First-principles data

Formula & Symmetry & Case & Theory & Remark & Result \\
\hline
SnSi6C & P-42m & +1.2% biaxial strain in the (001) plane & DFT-r2SCAN & - & E$_{strained}$ − E$_{unstrained}$ 2.929 meV per atom; average in-plane stress (tensile positive) 1.962 GPa \\
Y3AsTe2 & P-3m1 & +0.75% biaxial strain in the (0001) plane & PET-OMat-S (machine-learned potential) & - & E$_{strained}$ − E$_{unstrained}$ 0.591 meV per atom; average in-plane stress (tensile positive) 0.450 GPa \\
selenium disulfide & C2 & +1.5% uniaxial strain along [010] & MACE-MPA-0+D3(BJ) (machine-learned potential) & doubtful: it relaxed to a cell whose proportions differ from the given one's by over 8% & E$_{strained}$ − E$_{unstrained}$ 0.129 meV per atom; stress along the uniaxial loading direction (positive for tension) 0.098 GPa \\
ordered Mg$_{0.5}$Zn$_{0.5}$O & Cmmm & -1.5% biaxial strain in the (001) plane & PET-OMAD-S (machine-learned potential) & - & E$_{strained}$ − E$_{unstrained}$ 2.069 meV per atom; average in-plane stress (tensile positive) -1.741 GPa \\
lithium peroxide & P$\bar{6}$m2 & +1.5% shear strain between [0001] and [11-20] & DFT-r2SCAN & - & E$_{strained}$ − E$_{unstrained}$ 0.068 meV per atom; tangential stress 0.129 GPa \\
AlB4N5 & I-4m2 & -1.5% biaxial strain in the (001) plane & PET-OMAD-S (machine-learned potential) & - & E$_{strained}$ − E$_{unstrained}$ 6.487 meV per atom; average in-plane stress (tensile positive) -10.67 GPa \\
Al$_2$GaInN$_4$ & I$\bar{4}$2m & +1.2% biaxial strain in the (001) plane & DFT-PBEsol & - & E$_{strained}$ − E$_{unstrained}$ 2.154 meV per atom; average in-plane stress (tensile positive) 2.567 GPa \\
anhydrite (CaSO4) & Cmcm & +1.6% uniaxial strain along [100] & PET-OMat-S (machine-learned potential) & - & E$_{strained}$ − E$_{unstrained}$ 0.975 meV per atom; stress along the uniaxial loading direction (positive for tension) 1.446 GPa \\
Zn$_4$HgSe$_2$Te$_3$ & R3m & +2.4% uniaxial strain along [11-20] & DFT-r2SCAN & - & E$_{strained}$ − E$_{unstrained}$ 2.847 meV per atom; stress along the uniaxial loading direction (positive for tension) 1.366 GPa \\
In3GaSeS3 & Pm & -1% biaxial strain in the (001) plane & DFT-r2SCAN & - & E$_{strained}$ − E$_{unstrained}$ 0.871 meV per atom; average in-plane stress (tensile positive) -0.571 GPa \\
BiSbSeTe$_2$ & P2/m & +0.75% uniaxial strain along [010] & rVV10 & - & E$_{strained}$ − E$_{unstrained}$ 0.290 meV per atom; stress along the uniaxial loading direction (positive for tension) 0.370 GPa \\
BiLi$_2$NaI$_6$ & R3 & +3% biaxial strain in the (0001) plane & DFT-r2SCAN & - & E$_{strained}$ − E$_{unstrained}$ 5.670 meV per atom; average in-plane stress (tensile positive) 0.804 GPa \\
ordered BaS$_{0.25}$Se$_{0.75}$ & Cmmm & -1.2% biaxial strain in the (100) plane & r2SCAN+SOC & - & E$_{strained}$ − E$_{unstrained}$ 2.530 meV per atom; average in-plane stress (tensile positive) -0.958 GPa \\
Lu$_2$OSeF$_2$ & R$\bar{3}$m & +2% biaxial strain in the (11-20) plane, other dimensions held & DFT-PBEsol & doubtful: two programs disagree under PBEsol & E$_{strained}$ − E$_{unstrained}$ 9.311 meV per atom \\
Pt$_2$PbSrBa$_2$O$_6$ & Cm & +0.8% biaxial strain in the (010) plane & DFT-r2SCAN & - & E$_{strained}$ − E$_{unstrained}$ 1.228 meV per atom; average in-plane stress (tensile positive) 1.449 GPa \\
post-perovskite magnesium metagermanate & Cmcm & +0.5% biaxial strain in the (100) plane & DFT-r2SCAN & - & E$_{strained}$ − E$_{unstrained}$ 0.664 meV per atom; average in-plane stress (tensile positive) 2.314 GPa \\
Zn$_3$Cd$_2$S$_2$Te$_3$ & R3m & +2.4% biaxial strain in the (0001) plane & DFT-r2SCAN & - & E$_{strained}$ − E$_{unstrained}$ 9.121 meV per atom; average in-plane stress (tensile positive) 2.159 GPa \\
CsCl-type AlPd & - & -1.2% biaxial strain in the (001) plane & DFT (LDA) & doubtful: the k-mesh, or the interpolation on it, may be too coarse & E$_{strained}$ − E$_{unstrained}$ 0.716 meV per atom; average in-plane stress (tensile positive) -1.270 GPa \\
InPdRuMg & F$\bar{4}$3m & -2.4% biaxial strain in the (111) plane, other dimensions held & PET-OMAD-S (machine-learned potential) & - & E$_{strained}$ − E$_{unstrained}$ 20.62 meV per atom; average in-plane stress (tensile positive) -9.281 GPa \\
Al$_2$Ga$_2$N$_3$P & P3m1 & +1.6% biaxial strain in the (0001) plane, other dimensions held & PET-OMat-S (machine-learned potential) & - & E$_{strained}$ − E$_{unstrained}$ 6.250 meV per atom; average in-plane stress (tensile positive) 4.658 GPa \\
YScIn2N4 & R-3m & -0.8% uniaxial strain along [0001] & MACE-MPA-0 (machine-learned potential) & - & E$_{strained}$ − E$_{unstrained}$ 0.479 meV per atom; stress along the uniaxial loading direction (positive for tension) -1.464 GPa \\
magnesium oxide & Fm$\bar{3}$m & +0.75% uniaxial strain along [111] & optPBE-vdW & - & E$_{strained}$ − E$_{unstrained}$ 0.493 meV per atom; stress along the uniaxial loading direction (positive for tension) 2.507 GPa \\
MoHfSi$_2$C$_4$ & P3m1 & -1% biaxial strain in the (0001) plane & r2SCAN+SOC & - & E$_{strained}$ − E$_{unstrained}$ 3.196 meV per atom; average in-plane stress (tensile positive) -4.182 GPa \\
Ba2ZrTiN4 & P4mm & +2.4% biaxial strain in the (001) plane & DFT-r2SCAN & - & E$_{strained}$ − E$_{unstrained}$ 13.04 meV per atom; average in-plane stress (tensile positive) 5.045 GPa \\
YNiSb & F-43m & -1.2% biaxial strain in the (001) plane & PET-MAD-S 1.6+D3(BJ) (machine-learned potential) & - & E$_{strained}$ − E$_{unstrained}$ 4.212 meV per atom; average in-plane stress (tensile positive) -2.822 GPa \\
PbAgSeF & P4/nmm & -0.5% biaxial strain in the (001) plane & N12 & - & E$_{strained}$ − E$_{unstrained}$ 0.291 meV per atom; average in-plane stress (tensile positive) -0.378 GPa \\
Al$_3$GaN$_3$P & Cm & +1.5% biaxial strain in the (010) plane & PET-MAD-S 1.6 (machine-learned potential) & - & E$_{strained}$ − E$_{unstrained}$ 5.505 meV per atom; average in-plane stress (tensile positive) 4.521 GPa \\
Hg$_2$CuBS$_4$ & I$\bar{4}$ & -0.75% uniaxial strain along [100] & DFT-PBEsol & - & E$_{strained}$ − E$_{unstrained}$ 0.185 meV per atom; stress along the uniaxial loading direction (positive for tension) -0.420 GPa \\
TaAs & I41md & +3% shear strain between [001] and [110] & MACE-MPA-0 (machine-learned potential) & - & E$_{strained}$ − E$_{unstrained}$ 6.714 meV per atom; tangential stress 4.088 GPa \\
HZnOF & Pnma & +3% shear strain between [100] and [010] & PET-OMat-S (machine-learned potential) & - & E$_{strained}$ − E$_{unstrained}$ 0.771 meV per atom; tangential stress 0.795 GPa \\
ordered ZnTe$_{0.5}$Se$_{0.5}$ & Cm & +2.4% biaxial strain in the (001) plane, other dimensions held & DFT-r2SCAN & - & E$_{strained}$ − E$_{unstrained}$ 6.083 meV per atom; average in-plane stress (tensile positive) 1.347 GPa \\
3R-tungsten disulfide & - & +6.75% shear strain between [11-20] and [0001] & vdW-DF-cx & - & E$_{strained}$ − E$_{unstrained}$ 5.322 meV per atom; tangential stress 1.381 GPa \\